{"formula": "SSe2TeZn4", "sg": "I-42m, no. 121", "case": "uniaxially strained by -3% along [001]", "xc": "PBEsol", "strain energy Es [meV/atom]": 3.008, "uniaxial tensile stress (negative in compression) [GPa]": -1.358}
{"formula": "CO2V6", "sg": "P-31m, no. 162", "xc": "PBEsol+U", "near-Fermi-level density of states (DOS, window half-width ≈ 0.2 eV) [states/eV per atom]": 0.760}